zincblende InP (space group F-43m), V(P)–V(In) pair, in the q = -2 charge state by DFT (r2SCAN) => Bader charge of In (mean over 3 atoms 5.1 Å from the defect's centre) 0.80 e
bixbyite In2O3 (space group Ia-3), Ga on In's site next to interstitial O, charge 0, on the In site with 6 O at 2.13 to 2.23 Å, atom: In with 7 O at 2.15 to 2.27 Å, 2.3 Å from the defect by DFT (r2SCAN) => Bader charge of In (ground state) 1.98 e, change in the Bader charge of In (from the perfect crystal) 0.04 e